DFT results

Na2HgO2 (001)/Bi2Ti4O11 (100) interface | r2SCAN+rVV10 | ideal work of separation (W_sep) 0.38 J/m2 | shortest interatomic distance across the interface 2.22 Å | interface dipole potential -1.23 eV
P4/mmm PdHg(101) on P21/m V2O5(001) | r2SCAN+rVV10 with HSE06 band edges (remark: this method failed a lab check: a barrier's change between two metals on one substrate) | n-SBH 0.34 eV | p-SBH 2.49 eV
cubic GeTe (110)/LaInO3 (001) interface | r2SCAN+rVV10 | ideal work of separation (W_sep) 1.13 J/m2 | shortest interatomic distance across the interface 1.88 Å
Bi (0001)/In2O3 (110) (bixbyite structure) stack | r2SCAN+rVV10 (remark: this method failed a lab check: a work of adhesion's change between two substrates) | separation work 0.63 J/m2 | W_ad (capped at 2γ_metal) 0.62 J/m2 | contact angle θ 0 °